rhombohedral magnesium selenide MgSe₂ [R3̄m, #166], neutral Se-on-Mg antisite defect (Se_Mg), 24 atoms per supercell / GGA-PBEsol / DOS within ~0.4 eV of EF 0.215 states/eV per atom
tetragonal Fe-Pt compound FePt₃ [I4/mmm, #139] / DFT-LDA / DOS within ~0.2 eV of EF 1.142 states/eV per atom / Fermi velocity averaged over the Fermi surface 2.679 10⁵ m/s / degree of spin polarisation around EF -8.75 % / maximum local spin moment 3.072 μ_B; vs experiment: FePt3 (Cu3Au type, Pm-3m): ordered moment = 3.3 μB (for Fe, 0 K, saturation moment)
Ta-Sn compound TaSn, (001) film, t ≈ 11 Å, outermost Sn atoms replaced with Pb / TM / DOS within ~0.2 eV of EF 0.479 states/eV per atom
karrooite (MgTi2O5) [Cmcm], Ag substituting for Mg, 1 in 6 / RS-DDH / calculated ε(lowest unoccupied) − ε(highest occupied) 2.614 eV / total magnetic moment per cell 1 μ_B / maximum local spin moment 0.532 μ_B